Simulation summary

## V_O + 2 H near the m-HfO$_2$(001)/a-SiO$_2$ interface, 0.7 Å from interface 1 in m-HfO$_2$
TASK results
remark: one site in one model; shallow levels aren't counted; the passivant doesn't stay bonded at the defect; a nearby site is lower; a lower state of another sort isn't counted; its depth differs with its charge
lowest-energy charge state with the Fermi level at the valence-band maximum of monoclinic HfO$_2$: 4 e
stable q for E$_F$ = CBM of monoclinic HfO$_2$: -2 e